When orthorhombic FeLiAs (Pnma, orthorhombic) is calculated with PBE, the net spin moment is 0.00 Bohr magnetons per atom. We ran r2SCAN on hexagonal ZrBa₃Sb₂As₃ (P6₃/mcm, hexagonal) and found that its net spin moment is 0.06 Bohr magnetons per atom. When Li4SrN2 (R-3m) is calculated with r2SCAN, the net spin moment is 0.00 Bohr magnetons per atom. We ran r2SCAN on tetragonal SnZn₂GeN₄ (I4̄2m, tetragonal) and found that its net spin moment is 0.00 Bohr magnetons per atom.